Q: What does DFT (r2SCAN) give for a N interstitial (N_{i}) in β-CSi (lowest-energy configuration for each charge state) (remark: not checked against measurements)?
A: The lowest principal value of the force dipole tensor at defect charge q = +2, Fermi level at the top of the valence band (positive when it dilates the crystal) is 10.0 eV, the P_2 (principal elastic dipole components ordered P_1 ≤ P_2 ≤ P_3, positive = expansive), q = +2, E_F = E_VBM is 12.0 eV and the highest elastic dipole principal value for the defect with charge +2, Fermi level at the top of the valence band (expansion positive) is 22.1 eV.

Q: What does hybrid DFT (HSE06) give for the complex formed by N replacing O and an O vacancy (NO–VO) in HfO2 (Pca21) (lowest-energy configuration for each charge state) (remark: not checked against measurements)?
A: The lowest principal value of the force dipole tensor at defect charge q = +1, Fermi level at the top of the valence band (positive when it dilates the crystal) is -5.4 eV, the P_2 (principal elastic dipole components ordered P_1 ≤ P_2 ≤ P_3, positive = expansive), q = +1, E_F = E_VBM is 3.4 eV and the highest elastic dipole principal value for the defect with charge +1, Fermi level at the top of the valence band (expansion positive) is 7.1 eV.